Simulation summary

crystal & case & functional & reflectance at 589 nm [%] & 589 nm refractive index & absorption index k at 589 nm & 193 nm refractive index & absorption index k at 193 nm \\
\hline
1T-PdSe$_{2}$ & uniaxial strain ε = +1% along [1$\bar{1}$00] & LDA & 69.78 & 2.657 & 4.668 & 1.770 & 1.097 \\